Calculated properties

monoclinic Zr2Ti2C3 (space group C2/m, No. 12), [001], [010] shear strain component = +3% by SCAN+rVV10 → electronic DOS in a window of about ±0.2 eV centered on the Fermi energy 0.388 states/eV per atom